| compound | system | theory | remark | result |
|---|---|---|---|---|
| SiO₂ (amorphous, OH surface density 4.1/nm²) | etch step (*O)2SiF2 + PF3(g) → (*O)SiF3 + *OPF2 (PF3 breaking the Si-O back bond; once the site has reacted with 1 HF), cleavage of the 1.61 Å bond of the Si initially coordinated by F at 1.57 and 1.58 Å and O at 1.60 and 1.61 Å, cell area 1.45 nm² | transition-state theory on HSE06-D3(BJ)//r²SCAN+rVV10 with a ωB97M-V cluster correction | r2SCAN+rVV10 missed its lab check on barriers; one patch of a glass that a learned potential made; one site of one small amorphous model; the surface is metastable, as it has a lower form | log₁₀ of the barrier-crossing rate (s⁻¹ per free site) from the gas phase at 25 °C and 1 Torr -26.3; log₁₀ of the barrier-crossing rate (s⁻¹ per free site) from the gas phase at 250 °C and 1 Torr -14.7; log₁₀ of the barrier-crossing rate (s⁻¹ per free site) from the gas phase at 600 °C and 1 Torr -8.3; base-10 logarithm of the first-order rate constant in s⁻¹ for reaction of the adsorbed reactant at 25 °C -24.5; base-10 logarithm of the first-order rate constant in s⁻¹ for reaction of the adsorbed reactant at 250 °C -9.2; base-10 logarithm of the first-order rate constant in s⁻¹ for reaction of the adsorbed reactant at 600 °C -1.0 |
| Si(100) 2×1 with both atoms of every dimer bearing one H | etch step (*Ge)2(*SiH)SiF + HF(g) → (*Ge)(*SiH)SiF2 + *GeH (HF breaking the Si-Ge back bond; Ge in place of two of the site's Si neighbours), periodic surface cell, 1.18 nm² in area | transition-state theory on ωB97M-V//r²SCAN+rVV10 with a CCSD(T) cluster correction | r2SCAN+rVV10 missed its lab check on barriers | log10 r (r in s⁻¹ per free site) from the gas phase at 1 Torr, 25 °C -20.7; log10 r (r in s⁻¹ per free site) from the gas phase at 1 Torr, 250 °C -10.5; log10 r (r in s⁻¹ per free site) from the gas phase at 1 Torr, 600 °C -5.0; log10 of the first-order rate constant in s⁻¹ for reaction of the adsorbed reactant at 25 °C -16.1; log10 of the first-order rate constant in s⁻¹ for reaction of the adsorbed reactant at 250 °C -4.0; log10 of the first-order rate constant in s⁻¹ for reaction of the adsorbed reactant at 600 °C 2.5 |